DFT-PBE run on rhombohedral gallium aluminum oxide (GaAlO₃) (R3c) finished: average electron effective mass = 0.33 mₑ
DFT-PBE run on tetragonal HfZrGe₂O₈ (P4̄m2) finished: average electron effective mass = 0.25 mₑ
DFT (LDA) run on monoclinic ZrO₂ (P2₁/c), uniaxial [001] strain of +2% finished: average electron effective mass = 1.58 mₑ
TPSS run on tetragonal ordered W₀.₅Mo₀.₅O₃ (P4/n), (001) in-plane biaxial strain of +0.5% finished: average electron effective mass = 0.23 mₑ
DFT-PBE run on orthorhombic hafnium tungsten oxide (HfWO₅) (Pmn2₁) finished: average electron effective mass = 0.75 mₑ
DFT-PBE run on trigonal Sr₃SiSe (P3m1) finished: average electron effective mass = 0.20 mₑ
DFT-PBE run on monoclinic ordered Ge₀.₂₅Si₀.₇₅O₂ (C2/m), +1% biaxial (100) strain at constant perpendicular cell length finished: average electron effective mass = 0.39 mₑ
vdW-DF-cx run on rhombohedral Cs₂FI (R3̄m) finished: average electron effective mass = 0.39 mₑ
PBE+rVV10L run on orthorhombic cesium copper fluoride (CsCu₂F₃) (Cmcm) finished: average electron effective mass = 1.38 mₑ
PBE+D3(BJ) run on cadmium indium aluminum oxide (CdInAlO₄), free-standing 2D crystal (remark: doubtful: the gap is so narrow that the bands may be inverted) finished: average electron effective mass = 0.20 mₑ
rVV10 run on monoclinic Sn₂Ge₂SSe₃ (Pm), shear strain of +1.5% between the [001] and [100] directions finished: average electron effective mass = 0.33 mₑ
vdW-DF run on rhombohedral ordered Hf₀.₅Zr₀.₅O₂ (R3̄m), fixed HfTiO₄ cell finished: average electron effective mass = 0.81 mₑ